First-principles data

Task: estimate the TASK on r2SCAN geometries result for 4H-SiC (P63mc) with Mn on 1.56% of the Si sites (7.6×10²⁰ cm⁻³) (periodic array of neutral dopants, site beside 4 C (quasi-cubic), at the undoped r2SCAN lattice, site symmetry 3m, no spin-orbit coupling) (remark: not checked against measurements; another form is close in energy, and other methods may prefer it).
Answer: M_rms·V_cell for dopant scattering of electrons (q = 1.18 Å⁻¹, states 0.00 eV from Ec) 25 eV Å³

Q: What does LAK on r2SCAN geometries give for Hf-doped MgZnO2 (Pmc2₁) with 3.12% of the Mg sites replaced by Hf (6.6×10²⁰ cm⁻³) (ordered-alloy model without spin-orbit coupling, periodic arrangement of neutral dopant atoms, undoped bulk r2SCAN cell dimensions) (remark: not checked against measurements)?
A: The M_rms·V_cell for dopant scattering of electrons (q = 0.56 Å⁻¹, states 0.78 eV from Ec) is 110 eV Å³.

Q: What does DFT (r2SCAN) give for P6_3mc ZnO with a substitutional Cd_Zn concentration of 5.9×10²⁰ cm⁻³ (1.39% of Zn sites) (neutral dopants on a regular lattice, r2SCAN cell of the dopant-free crystal, SOC off) (remark: not checked against measurements)?
A: The M_rms·V_cell for dopant scattering of electrons (q = 0.40 Å⁻¹, states 0.54 eV from Ec) is 40 eV Å³.

Task: estimate the LAK on r2SCAN geometries result for GaN:P (P63mc, [P] = 2.7×10²¹ cm⁻³, 6.25% of N sites) (neutral dopants on a regular lattice, r2SCAN cell of the dopant-free crystal, SOC off) (remark: not checked against measurements).
Answer: M_rms·V_cell for dopant scattering of electrons (q = 0.61 Å⁻¹, states 1.21 eV from Ec) 36 eV Å³